Calculated properties

V_Zr× (12-fold site) in Zr3Co4Ge2Si2 (Immm) (calculated in a cell of 33 atoms) was studied in HISS, where its density of electronic states g(E) within roughly 0.4 eV on either side of the Fermi level equals 0.317 states/eV per atom.
Mg12Zn2InGa3 (P-6) was studied in vdW-DF-C09 (remark: doubtful: it includes the strain energy of another functional's geometry), where its formation energy referenced to the P-62m phases of Mg6ZnGa2 and Mg6ZnIn2 equals 0.218 meV atom⁻¹.
Within r²SCAN+rVV10, Pt_Ti in ZrTiSe4 (P2/m) (1 in every 4 substituted) is found to have a density of electronic states g(E) within roughly 0.4 eV on either side of the Fermi level of 0.155 states/eV per atom.
Nb_Ta in HfTaC2 (R-3m) (1 in every 7 substituted) was studied in PBEsol, where its substitution energy equals 0.14 eV.
K7NaO4 (Imm2) was studied in MACE-MPA-0 (machine-learned potential), where its enthalpy of formation equals -1.10 eV atom⁻¹.
Nb_Bi in Bi2Si3O9 (P6_3/m) (1 in every 4 substituted) was studied in RS-DDH (remark: doubtful: the run may have ended in a false, metastable or unconverged electronic or spin state), where its calculated widest band gap in the vicinity of the Fermi level equals 2.436 eV and its calculated energy gap between occupied and unoccupied states equals 0.000 eV.
Within r2SCAN, a thin (110)-oriented layer of IrRh4 (roughly 8 Å in thickness, a {210} face of the cubic parent, outermost rhodium substituted with copper) is found to have a work function φ of 4.66 eV.
V_H× (1-fold site) in Sr2H3B5O11 (C2) (calculated in a cell of 42 atoms) was studied in r2SCAN, where its net magnetic moment of the simulation cell (spin only) equals 1 Bohr magnetons and its maximum spin magnetic moment on a single atom equals 0.683 Bohr magnetons.
The (110) surface of Sr2Ag (C2/m) (12.0 Å thick film) was studied in rev-vdW-DF2, where its density of electronic states g(E) within roughly 0.2 eV on either side of the Fermi level equals 0.742 states/eV per atom.
Within PBEsol, Y3PtGa3Sn2 (P-62m) is found to have a V/N of 21.5 Å3/atom.
Within PBEsol, Ge_Li× (site 2 of 2) in Li2PbGeCl6 (R3) (40-atom supercell, referenced to the pure elements) is found to have a formation enthalpy of 4.69 eV.
Within rVV10, a sheet of Ga4Se3S (Pmc21) (2 layers) is found to have a calculated band-gap energy of 1.20 eV.
Ti_Hf× in HfTiGe (P4/nmm) (calculated in a cell of 24 atoms) was studied in PBEsol, where its density of electronic states g(E) within roughly 0.4 eV on either side of the Fermi level equals 0.785 states/eV per atom.
Within PBEsol, RhNi5Cu6 (P2/m) (remark: without LO-TO splitting) is found to have a highest Γ-point phonon frequency of 291 1/cm.
La_Ta (site 1 of 2) in 1T'-TaTe2 (C2/m) (1 in every 9 substituted) was studied in rVV10, where its density of electronic states g(E) within roughly 0.4 eV on either side of the Fermi level equals 0.536 states/eV per atom.
Within PET-OMat-S (machine-learned potential), Nb substituting for Ta in Ta2Pt9Al (P4/mmm) (1 in 4) is found to have a substitution energy of 0.29 eV.